Computed values

BaZnOS in P63mc / SCAN+rVV10 / ΔHf -2.04 eV atom⁻¹
Pd₃Ca₂Sb in R3̄m / PBEsol (remark: without LO-TO splitting) / highest optical phonon frequency at Γ 241 cm⁻¹
Pd₃Co in P4/mmm, +1% biaxial strain in the (001) plane / CHGNet 0.3.0 (machine-learned potential) / min. optical phonon freq. at Γ (imag. as negative) 68.16 cm⁻¹
MgMoN2 in P63/mmc / HSE06 / theoretical min. direct gap 2.401 eV
Sn₂HfS₃Se₃ in R3, on the lattice of TiSn2S3Se3 / rVV10 (remark: without LO-TO splitting) / highest optical phonon frequency at Γ 309 cm⁻¹
MgCuO2 in Cmme, +1.5% uniaxial strain along [010] / r2SCAN+D3(BJ) / volume 9.2 Å³/atom
Lu₄CS₃ in I4/mmm, on the lattice of Sc4CS3 / PBEsol / bulk resistivity at room temperature 13.7 μΩ cm
rocksalt tantalum monocarbide, +1.5% shear strain between [001] and [110] / r2SCAN (remark: doubtful) / bulk resistivity at room temperature 19.8 μΩ cm; vs measured: unstrained TaC (Fm-3m): resistivity 25 μΩ cm (298 K)
AlIn₅P₄Sb₂ in P3m1 / WC (remark: doubtful: it includes the strain energy of another functional's geometry) / ΔHf -0.15 eV atom⁻¹
Mg₂SeTe in P4/mmm / LDA / bulk modulus B 61 GPa
Ga₄Se₃S₅ in P1 / DD-r2SCANH / theoretical E_gap 2.22 eV
MgBa₂S₂Br₂ in I4/mmm, +2% biaxial strain in the (100) plane, other dimensions held / r2SCAN / εs 16.7